Computed values

Q: What does r2SCAN give for trigonal Fe2Co in P-3m1?
A: The mean atomic volume is 11 Å³ per atom.

Task: estimate the r2SCAN result for orthorhombic CrAlGe in Fdd2.
Answer: mean atomic volume 15 Å³ per atom

Task: estimate the r2SCAN result for HfZrCo6B4 in P6/mmm.
Answer: mean atomic volume 10 Å³ per atom

Task: estimate the HSE06 result for orthorhombic Rb2TlInH4 in Amm2.
Answer: mean atomic volume 24 Å³ per atom

Q: What does r²SCAN+rVV10 give for monoclinic RbFe2TaS4 in Cm?
A: The mean atomic volume is 28 Å³ per atom.

Task: estimate the r²SCAN+rVV10 result for cubic KNiH3 in Pm-3m.
Answer: mean atomic volume 10 Å³ per atom

Q: What does r2SCAN give for rhombohedral LiCrVF6 in R3?
A: The mean atomic volume is 11 Å³ per atom.

Task: estimate the r²SCAN+U result for triclinic Li2Mn3F12 in P-1.
Answer: mean atomic volume 12 Å³ per atom

Q: What does r²SCAN+rVV10 give for monoclinic Cs2Pb3S4 in C2/c?
A: The mean atomic volume is 33 Å³ per atom.

Q: What does r²SCAN+rVV10 give for monoclinic Ag5InSe4 in P21?
A: The mean atomic volume is 23 Å³ per atom.

Q: What does PBE give for triclinic CuBrCl8 in P1?
A: The mean atomic volume is 39 Å³ per atom.

Task: estimate the PBE result for tetragonal K3TaTe4 in P-421c.
Answer: mean atomic volume 41 Å³ per atom